DFT results

Calculations on chalcopyrite zinc tin arsenide (at p = 2 GPa) with MACE-MPA-0 (machine-learned potential) yield a lowest optical phonon at the zone centre (negative if imaginary) of 62.67 cm⁻¹.
With r²SCAN, we obtain for Sc2Ba2O5 [P4/mmm] (at p = 6 GPa) (remark: without LO-TO splitting) a highest zone-center phonon of 781 cm⁻¹.